{"compound": "ordered InCl0.5Br0.5", "system": "freestanding sheet", "method": "DFT-PBEsol", "m_h* (harmonic average over directions) [m₀]": 0.550}
{"compound": "Sb2Te3 (antimony telluride)", "space_group": "Pnma, orthorhombic", "method": "PBE+D3(BJ)", "m_h* (harmonic average over directions) [m₀]": 1.321, "expt.": "Sb2Te3 (R-3m): hole mass 0.34 m_e (lower valence band, pocket principal axis m2)"}
{"compound": "Tl3AsSe3 (thallium arsenic selenide)", "space_group": "R3m, rhombohedral", "system": "+2% biaxial strain in the (10-10) plane", "method": "DFT (LDA)", "m_h* (harmonic average over directions) [m₀]": 0.427, "E(ε) − E(0) [meV per atom]": 1.921, "average in-plane stress (tensile positive) [GPa]": 0.693}
{"compound": "AgAlS2 (silver aluminum sulfide)", "space_group": "P3m1, trigonal", "system": "+1% uniaxial strain along [1-100]", "method": "DFT-r2SCAN", "remark": "doubtful", "m_h* (harmonic average over directions) [m₀]": 0.741}
{"compound": "orthorhombic zinc silicon nitride", "system": "+0.5% biaxial strain in the (001) plane", "method": "PBEsol+D3", "m_h* (harmonic average over directions) [m₀]": 1.152, "E(ε) − E(0) [meV per atom]": 0.754, "average in-plane stress (tensile positive) [GPa]": 2.305}
{"compound": "ZnSO4", "space_group": "F-43m", "method": "GLLB-SC", "remark": "doubtful", "m_h* (harmonic average over directions) [m₀]": 6.119}
{"compound": "InB2N2P", "space_group": "Amm2, orthorhombic", "method": "r²SCAN+rVV10", "remark": "doubtful", "m_h* (harmonic average over directions) [m₀]": 0.474}
{"compound": "Li3P (lithium phosphide)", "space_group": "P6/mmm, hexagonal", "method": "GLLB-SC", "m_h* (harmonic average over directions) [m₀]": 0.765}
{"compound": "InGaMgO4", "space_group": "R3m", "system": "-0.5% uniaxial strain along [0001]", "method": "DFT-PBEsol", "remark": "doubtful", "m_h* (harmonic average over directions) [m₀]": 2.886}
{"compound": "ordered Zr0.75Hf0.25O2", "space_group": "Amm2, orthorhombic", "system": "-3% uniaxial strain along [100], other dimensions held", "method": "DFT-PBE", "m_h* (harmonic average over directions) [m₀]": 1.232, "E(ε) − E(0) [meV per atom]": 12.33, "σ (uniaxial, tension positive) [GPa]": -11.31}
{"compound": "MgHg2PbS4", "space_group": "P3m1, trigonal", "method": "GLLB-SC", "m_h* (harmonic average over directions) [m₀]": 0.389}
{"compound": "Sc3InGa2N6", "space_group": "Cm", "system": "+1.5% biaxial strain in the (001) plane", "method": "r²SCAN+rVV10", "remark": "doubtful", "m_h* (harmonic average over directions) [m₀]": 1.045}